crystal & symmetry & case & functional & remark & result & experiment \\
\hline
GeSi₃ & R3m, No. 160 & under uniaxial strain of +2.4% in the [0001] direction, other dimensions fixed & GFN1-xTB (tight binding) & - & calculated band gap 0.19 eV & - \\
bcc Fe & Im-3m, No. 229 & - & DFT-LDA & - & elastic stiffness coefficient c12 206.2 GPa; elastic stiffness coefficient c44 150.3 GPa; maximum spin magnetic moment on a single atom 2.048 μ_B & C12 141 GPa (α, bcc, single crystal, 298 K), C44 121.9 GPa (bcc), ordered moment 2.18 μB (for Fe, spin moment, 3d plus 4s, neutron diffraction) \\
AuCl & Fm-3m, No. 225 & - & DFT (PBEsol) & doubtful: the cell is unstable against strain in DFT & elastic stiffness coefficient c11 43.82 GPa; elastic stiffness coefficient c12 83.00 GPa; elastic stiffness coefficient c44 -4.39 GPa & - \\
PTa & P-6m2, No. 187 & - & PET-OMat-S (machine-learned potential) & - & mean atomic volume 15.9 Å³/atom & - \\
LaCuOSe & P4/nmm & - & GW (G0W0@PBE) & - & calculated band gap 2.49 eV & band gap 2.8 eV (direct) \\
AlAuSe₂ & - & two-dimensional structure, isotropic in-plane strain of +3% & RPBE & doubtful & CBM depth below vacuum 4.67 eV & - \\
Cs2Ge2Cl3Br3 & Cm & - & DFT (PBE) & - & calculated minimum direct band gap 0.295 eV & - \\
MgS & P6₃mc, No. 186 & - & r2SCAN meta-GGA & - & εs 6.3 & MgS (rock salt, Fm-3m): static permittivity 11 \\
Cd2HgS2Se & P3m1 & +1.6% biaxial strain in the (0001) plane, other dimensions held & HSE06 hybrid DFT & - & calculated band gap 0.82 eV & - \\
CoFe₃NiPd & P4mm, No. 99 & - & PET-OMat-S (machine-learned potential) & - & lowest zone-center optical phonon frequency (negative if imaginary) 113.6 cm⁻¹ & - \\
Cd₄SSeTe₂ & P3m1, No. 156 & -1% strain applied along the [0001] axis & DFT (PBEsol) & - & average transverse strain 0.323 % & - \\
cubic Br₃CaCs & - & at p = 3 GPa & HSE06 hybrid DFT & - & calculated minimum direct band gap 6.042 eV & - \\